Task: estimate the r2SCAN+rVV10 result for Ba$_{2}$GaTiTe$_{5}$ [#36].
Answer: B$_{0}$ 34 GPa

Q: What does DFT (r2SCAN) give for CaScAuZn [#99]?
A: The B$_{0}$ is 64 GPa.

Q: What does DFT (r2SCAN) give for Sc$_{4}$Pt$_{2}$AuZn [#166]?
A: The B$_{0}$ is 121 GPa.

Task: estimate the DFT (r2SCAN) result for Ca2ZnBiN [P4/mmm].
Answer: B$_{0}$ 66 GPa

Q: What does r2SCAN+rVV10 give for C$_{16}$H$_{17}$NO$_{2}$S [#4]?
A: The B$_{0}$ is 11 GPa.

Task: estimate the DFT (r2SCAN) result for Ca$_{2}$Pt$_{4}$InGe$_{3}$ [#115].
Answer: B$_{0}$ 113 GPa

Task: estimate the DFT (r2SCAN) result for HfRh5Zn4 [P4/mmm].
Answer: B$_{0}$ 191 GPa

Task: estimate the DFT (r2SCAN) result for CeOs$_{4}$B$_{4}$ [#86].
Answer: B$_{0}$ 272 GPa

Q: What does r2SCAN+U give for BiVO3F [P21/c]?
A: The B$_{0}$ is 64 GPa.

Q: What does DFT (r2SCAN) give for YMg$_{4}$Ag [#189]?
A: The B$_{0}$ is 50 GPa.

Q: What does DFT (r2SCAN) give for Y2NiAl8 [P4/mmm]?
A: The B$_{0}$ is 91 GPa.

Q: What does DFT (r2SCAN) give for pyrochlore La2Ti2O7 [Fd-3m]?
A: The B$_{0}$ is 189 GPa.

Task: estimate the DFT (r2SCAN) result for BaRhAl$_{4}$Si$_{2}$ [#123].
Answer: B$_{0}$ 91 GPa

Q: What does r2SCAN+U give for LuCoO3 perovskite [Pnma]?
A: The B$_{0}$ is 230 GPa.

Q: What does DFT (r2SCAN) give for Nd$_{2}$Ni$_{5}$B$_{4}$ [#12]?
A: The B$_{0}$ is 157 GPa.

Q: What does DFT (r2SCAN) give for Co$_{7}$NiSi$_{16}$ [#225]?
A: The B$_{0}$ is 196 GPa.

Task: estimate the DFT (r2SCAN) result for MgTiRh$_{2}$ [#123].
Answer: B$_{0}$ 160 GPa

Q: What does DFT (r2SCAN) give for MgCoSb [#166]?
A: The B$_{0}$ is 78 GPa.

Task: estimate the DFT (r2SCAN) result for CrNi5Sb [P4/mmm].
Answer: B$_{0}$ 168 GPa

Q: What does DFT (r2SCAN) give for SrCa2(TeO3)3 [P21]?
A: The B$_{0}$ is 29 GPa.

Q: What does DFT (r2SCAN) give for ZrNiPdZn [#216]?
A: The B$_{0}$ is 157 GPa.

Task: estimate the r2SCAN+rVV10 result for C11H11N3O2S [P-1].
Answer: B$_{0}$ 12 GPa

Q: What does DFT (r2SCAN) give for full-Heusler Co$_{2}$MnGe?
A: The B$_{0}$ is 213 GPa.

Q: What does r2SCAN+rVV10 give for HgSnS [#156]?
A: The B$_{0}$ is 20 GPa.